Simulation summary

At the r2SCAN meta-GGA level, an O dopant on a N site (O_N) in NbO-type MoN (1 in 12) shows a D(E) averaged from about 0.4 eV below to about 0.4 eV above EF of 0.363 states/eV per atom.
At the r²SCAN+rVV10 level, a neutral Nb vacancy in Nb2IrCo3 (space group P63/mmc) (36-atom cell) (remark: doubtful: the cells may be in different spin or electronic states, so their differences needn't come from the stated change) shows a D(E) averaged from about 0.4 eV below to about 0.4 eV above EF of 1.110 states/eV per atom and a total magnetization of the cell of 27 Bohr magnetons.
At the HSE06 hybrid DFT level, a neutral vacant La site (Va_La) (12-fold site) in Ge4La3Pt4 (space group Immm) (33-atom cell) shows a D(E) averaged from about 0.4 eV below to about 0.4 eV above EF of 0.513 states/eV per atom.
At the r2SCAN meta-GGA level, CoIn4 (space group Pm-3m) shows a D(E) averaged from about 0.4 eV below to about 0.4 eV above EF of 0.442 states/eV per atom.
At the r2SCAN meta-GGA level, a neutral vacant Ta site (Va_Ta) in MoRh9Ta2 (space group P4/mmm) (48-atom cell) shows a D(E) averaged from about 0.4 eV below to about 0.4 eV above EF of 0.649 states/eV per atom.
According to BLYP, Ge4Y3 (space group Cmcm) has a D(E) averaged from about 0.4 eV below to about 0.4 eV above EF of 0.347 states/eV per atom.
According to BLYP, a neutral vacant U site (Va_U) in L12 Pb3U (32-atom cell) (remark: not the ground state) has a D(E) averaged from about 0.4 eV below to about 0.4 eV above EF of 1.639 states/eV per atom, a spin polarization near the Fermi level of 57.01 %, a total magnetization of the cell of 17.44 Bohr magnetons and a maximum atom-resolved spin moment of 2.461 Bohr magnetons.
At the DFT (PBEsol) level, a Ni dopant on an Al site (Ni_Al) (site 2 of 2) in Al3MgZr12 (space group P4/mmm) (1 in 6) shows a D(E) averaged from about 0.4 eV below to about 0.4 eV above EF of 0.956 states/eV per atom.
According to HSE12s, a Bi dopant on a Si site (Bi_Si) (site 8 of 8) in CGe3Si4 (space group Pmm2) (12.5% Bi) has a D(E) averaged from about 0.4 eV below to about 0.4 eV above EF of 0.177 states/eV per atom.
According to r²SCAN+rVV10+SOC, a neutral vacant Ta site (Va_Ta) in AuHf2Ta (space group P4/mmm) (32-atom cell) has a D(E) averaged from about 0.4 eV below to about 0.4 eV above EF of 0.838 states/eV per atom.
At the HSE12s level, a neutral vacant Zn site (Va_Zn) (4-fold site) in Ca2GaPt4Zn3 (space group P-4m2) (30-atom cell) shows a D(E) averaged from about 0.4 eV below to about 0.4 eV above EF of 0.266 states/eV per atom.
At the DFT-LDA level, Zn substituting for Co (site 1 of 6) in CoPd (space group P3m1) (16.7% Zn) shows a D(E) averaged from about 0.4 eV below to about 0.4 eV above EF of 1.663 states/eV per atom, a spin polarization near the Fermi level of -11.07 %, a total magnetization of the cell of 4.291 Bohr magnetons and a maximum atom-resolved spin moment of 1.890 Bohr magnetons.
According to r2SCAN meta-GGA, Ga8N3P3Sb2 (space group Pm) has a D(E) averaged from about 0.4 eV below to about 0.4 eV above EF of 0.071 states/eV per atom.
According to DFT (PBEsol), a Nb dopant on a Ti site (Nb_Ti) in CoSiTi (space group P-62m) (1 in 9) (remark: doubtful: the average over energy may be far from the value at the Fermi level itself, and can even change the other way) has a D(E) averaged from about 0.4 eV below to about 0.4 eV above EF of 0.733 states/eV per atom.
According to HSE12, Nb3WC4 (space group Fmm2) has a D(E) averaged from about 0.4 eV below to about 0.4 eV above EF of 0.373 states/eV per atom.
According to HSE06 hybrid DFT, a neutral vacant Rh site (Va_Rh) (11-fold site) in As4Rh6Sc (space group P-6m2) (33-atom cell) has a D(E) averaged from about 0.4 eV below to about 0.4 eV above EF of 0.382 states/eV per atom.
According to HSE06 hybrid DFT, neutral interstitial O (O_i) in CuHfInPt (space group F-43m) (32-atom cell) has a D(E) averaged from about 0.4 eV below to about 0.4 eV above EF of 0.223 states/eV per atom.
According to TPSS, rutile O2V (space group P42/mnm) has a D(E) averaged from about 0.4 eV below to about 0.4 eV above EF of 0.480 states/eV per atom, a spin polarization near the Fermi level of 99.46 % and a maximum atom-resolved spin moment of 0.874 Bohr magnetons.
At the MS-PBEl level, Mg substituting for Ti in Ti2TaCo3 (space group P4/mmm) (1 in 8) (remark: doubtful: the cells may be in different spin or electronic states, so their differences needn't come from the stated change) shows a D(E) averaged from about 0.4 eV below to about 0.4 eV above EF of 0.657 states/eV per atom, a spin polarization near the Fermi level of 22.32 %, a total magnetization of the cell of 9.736 Bohr magnetons and a maximum atom-resolved spin moment of 1.160 Bohr magnetons.
At the WC level, a neutral Zr-on-Au antisite (next to 5 Au and 5 Zr) in Zr2PdAu3 (space group P4mm) (24-atom cell) shows a D(E) averaged from about 0.4 eV below to about 0.4 eV above EF of 0.680 states/eV per atom.
At the OFR2 level, CaIn3Pd4Sr2 (space group P-4m2) shows a D(E) averaged from about 0.4 eV below to about 0.4 eV above EF of 0.546 states/eV per atom.
At the DFT (PBEsol) level, a B dopant on a N site (B_N) (next to 4 Ti and 2 Zr) in ordered Zr0.25Ti0.75N (space group I4/mmm) (1 in 16) shows a D(E) averaged from about 0.4 eV below to about 0.4 eV above EF of 0.386 states/eV per atom.
According to r2SCAN meta-GGA, Ba8Sb5Te (space group I-4) has a D(E) averaged from about 0.4 eV below to about 0.4 eV above EF of 0.754 states/eV per atom.
According to r²SCAN+D3(BJ)-ATM+SOC, ordered Ba0.5Ca0.5IrN (space group P-4m2) has a D(E) averaged from about 0.4 eV below to about 0.4 eV above EF of 0.318 states/eV per atom.
According to DFT-LDA, a Cl dopant on an O site (Cl_O) in BiO2Y2 (space group I4/mmm) (1 in 10) has a D(E) averaged from about 0.4 eV below to about 0.4 eV above EF of 0.120 states/eV per atom.
At the HSE12s level, an Au dopant on an Ir site (Au_Ir) in CaIrP (space group P213) (1 in 8) shows a D(E) averaged from about 0.4 eV below to about 0.4 eV above EF of 0.232 states/eV per atom.
According to HSE06 hybrid DFT, a Pb dopant on an In site (Pb_In) in InTi2 (space group I4/mmm) (1 in 9) has a D(E) averaged from about 0.4 eV below to about 0.4 eV above EF of 0.580 states/eV per atom.
At the HSEsol level, Al substituting for B in YFeCo3B (space group P6/mmm) (1 in 6) shows a D(E) averaged from about 0.4 eV below to about 0.4 eV above EF of 0.309 states/eV per atom, a spin polarization near the Fermi level of -21.95 %, a total magnetization of the cell of 38.32 Bohr magnetons and a maximum atom-resolved spin moment of 3.079 Bohr magnetons.
At the r2SCAN meta-GGA level, a neutral vacant Fe site (Va_Fe) in Co2Fe (space group P4/mmm) (24-atom cell) shows a D(E) averaged from about 0.4 eV below to about 0.4 eV above EF of 0.656 states/eV per atom, a spin polarization near the Fermi level of -60.12 %, a total magnetization of the cell of 50.02 Bohr magnetons and a maximum atom-resolved spin moment of 3.034 Bohr magnetons.
At the r2SCAN meta-GGA level, a Fe dopant on a Ni site (Fe_Ni) (next to 8 Cu and 4 Ni) in Cu6Ni5Rh (space group P2/m) (1 in 10) (remark: doubtful) shows a D(E) averaged from about 0.4 eV below to about 0.4 eV above EF of 1.016 states/eV per atom.
At the DFT-LDA level, a neutral Al interstitial in Sc2AgAl2 (space group P4/mbm) (30-atom cell) shows a D(E) averaged from about 0.4 eV below to about 0.4 eV above EF of 0.647 states/eV per atom.
According to DFT-LDA, Fe6GaIr (space group R-3m) has a D(E) averaged from about 0.4 eV below to about 0.4 eV above EF of 0.924 states/eV per atom, a spin polarization near the Fermi level of -18.72 % and a maximum atom-resolved spin moment of 2.411 Bohr magnetons.